Calculated properties

Compound  Symmetry  System  Functional  Result
ordered Mg0.5Zn0.5O  R3m  (0001) in-plane biaxial strain of -0.75%  PBE+D3  strain energy per atom 1.142 meV/atom; average of the two in-plane principal stresses (tension taken as positive) -1.839 GPa
zinc-blende AlAs  F-43m  +1.5% uniaxial strain along [110]  GFN1-xTB (tight binding)  strain energy per atom 1.086 meV/atom; σ (uniaxial, tension positive) 1.071 GPa
wurtzite carborundum  -  (0001) in-plane biaxial strain of +1.6%  PBE+D3(BJ)  strain energy per atom 9.801 meV/atom; average of the two in-plane principal stresses (tension taken as positive) 9.062 GPa
ordered Ga0.5Al0.5P  P3m1  (0001) in-plane biaxial strain of +1%  rev-vdW-DF2  strain energy per atom 2.315 meV/atom; average of the two in-plane principal stresses (tension taken as positive) 1.846 GPa